Simulation summary

crystal	case	functional	remark	result
Ge(100)-(2×1) surface with one OH and one H per dimer (all OH on the same side of the dimer row)	etch step (*Ge)2(*GeH)Ge(OH) + HF(g) + HF(g) → (*Ge)(*GeH)GeF(OH) + *GeH + HF(g) (HF breaking the Ge-Ge back bond, with a second HF as the proton's relay), the Ge atom with initial neighbours O 1.80 Å, Ge 2.44 Å, Ge 2.45 Å, Ge 2.52 Å, cleaving its 2.44 Å bond, 1.28 nm² slab cell	RPBE//r²SCAN+rVV10	not checked against measurements	co-adsorption energy of both molecules before reaction (negative if bound) -0.95 eV; reaction energy (from the separated reactants to the separated products) 0.34 eV; reaction energy (from the separated reactants to the separated products, at the best site found) 0.26 eV; reaction energy (from the separated reactants to the adsorbed products, before desorption) 0.11 eV; desorption energy of the gaseous product 0.23 eV
α-cristobalite SiO2(101) slab terminated by 4.9 single Si–OH groups per nm² of surface	etch step (*CH2)2(*O)SiF + HF(g) + H2O(g) → (*CH2)2SiF2 + *OH + H2O(g) (HF breaking the Si-O back bond, with H2O as the proton's relay; CH2 in place of two of the site's O neighbours), 1.63 nm² slab model	HSE06-D3(BJ)//r²SCAN+rVV10 with a ωB97M-V cluster correction	not checked against measurements	co-adsorption energy of both molecules before reaction (negative if bound) -1.26 eV; reaction energy (from the separated reactants to the separated products) 0.01 eV; reaction energy (from the separated reactants to the adsorbed products, before desorption) -0.60 eV